At the DFT-PBE level, a neutral Sn-site vacancy (site 2 of 3) in triclinic Ge8 Si5 Sn3 (P1, triclinic) (32-atom supercell, elemental reference states) (remark: doubtful) shows a formation energy of 2.37 eV. According to DFT (LDA), HfZrMoN3 (P3m1) has a cell length a of 3.033 Å and a c of 16.23 Å. At the DFT-PBE level, the (001) face of tetragonal C1 Hf2 N2 Ti1 (I4/mmm, tetragonal) (13.7 Å thick film) shows a DOS within ~0.2 eV of E<sub>F</sub> of 0.293 states/eV per atom. At the DFT-PBEsol level, the (10-10) surface of Ni2P (P-62m) (20.1 Å film) shows a DOS within ~0.2 eV of E<sub>F</sub> of 0.590 states/eV per atom. According to DFT-PBE, CuAlSnO4 (Imma) (remark: doubtful) has a DOS within ~0.4 eV of E<sub>F</sub> of 0.249 states/eV per atom and a spin polarisation in the vicinity of the Fermi level of -34.89 %. According to DFT-PBEsol, an Au substitutional in hcp Ir (P6<sub>3</sub>/mmc, hexagonal) (1 of 36 replaced) has a substitution energy E<sub>sub</sub> of 1.31 eV. At the r²SCAN+D3(BJ) level, a two-dimensional structure of tolbachite (CuCl<sub>2</sub>) (3 ML) shows a largest atomic spin magnetic moment of 0.578 μ_B. At the DFT-PBE level, the (010) surface of InGaN2 (Pmc21) (17.7 Å film) shows an E<sub>surf</sub> of 1.37 J m-2. According to DFT-PBEsol, a two-dimensional structure of Bi1 S3 Sb3 Se2 Te1 has an alloy formation energy referenced to the corresponding BiSb<sub>3</sub>Se<sub>2</sub>Te<sub>4</sub> and BiSb<sub>3</sub>Se<sub>2</sub>S<sub>4</sub> sheets of 4.003 meV/atom. At the DFT-PBE level, orthorhombic As1 In3 P1 Sb1 (Imm2, orthorhombic) shows a lowest zone-center optical phonon frequency (negative if imaginary) of 42.57 cm^-1. According to WC, the (10-10) surface of Hf2ZrC3 (P-3m1) (8.6 Å film) has an electron work function of 3.58 eV. At the PBE0@PBE level, the (111) face of cubic BaCl<sub>2</sub> (17.1 Å thick film) shows a calculated minimum direct band gap of 7.487 eV. At the DFT-PBEsol level, the (101) face of tetragonal Ni1 Ru1 (P4/mmm, tetragonal) (10.5 Å thick film) shows a DOS within ~0.2 eV of E<sub>F</sub> of 1.450 states/eV per atom. According to DFT-PBE, an Ag substitutional in hcp Cd (4.17% Ag-doped, under +2% (0001) epitaxial strain) has a DOS within ~0.4 eV of E<sub>F</sub> of 0.334 states/eV per atom. At the DFT-PBE level, a Zn atom occupying a Ga lattice site (site 1 of 2) in monoclinic Al3 As4 Ga2 Sb1 (Cm, monoclinic) (1 of 6 replaced) (remark: doubtful) shows a substitution energy E<sub>sub</sub> of 0.51 eV. According to DFT-PBE, the (001) surface of rock-salt InN (Fm-3m) (11.8 Å film) (remark: doubtful) has a DOS within ~0.2 eV of E<sub>F</sub> of 0.091 states/eV per atom. At the DFT (LDA) level, the (11-20) face of trigonal N2 Si1 Zn1 (P3m1, trigonal) (6.1 Å thick film) shows an ionisation energy of 5.73 eV. At the DFT-PBEsol level, cubic Ac (Fm-3m, cubic) shows a DOS within ~0.2 eV of E<sub>F</sub> of 1.922 states/eV per atom. According to PET-OMAD-S (machine-learned potential), trigonal Ga1 N3 Sc2 (P-3m1, trigonal) has a V/N of 10.6 Å³/atom. At the rigid-ion Morse (force field) level, the (100) face of orthorhombic Ge1 O4 Ti1 (Cmmm, orthorhombic) (12.8 Å thick film) shows an E<sub>surf</sub> of 1.84 J m-2. At the DFT-PBEsol level, Al4As3PO16 (I-4) shows a ρ<sub>calc</sub> of 2.629 g/cm³, a mean nearest-neighbour distance of 1.671 Å, a cell length a of 7.205 Å, a c of 15.08 Å, an average nearest-neighbor distance around As (CN = 4) of 1.695 Å and an average nearest-neighbor distance around P (CN = 4) of 1.536 Å. According to MACE-MPA-0 (machine-learned potential), the (010) face of monoclinic Ga1 In3 N4 (Cm, monoclinic) (8.6 Å thick film) has an E<sub>surf</sub> of 1.26 J m-2. At the DFT (r2SCAN) level, the (11-20) face of rhombohedral Ba1 F6 Sn1 (R-3, rhombohedral) (11.4 Å thick film) shows a calculated minimum direct band gap of 5.788 eV. According to DFT-PBE, the (001) surface of B33 ZrNi (Cmcm) (6.1 Å film) has a mean nearest-neighbour distance of 2.581 Å, a slab thickness d between the centres of the outermost atoms of 3.877 Å and a minimum nearest-neighbour distance of 2.570 Å.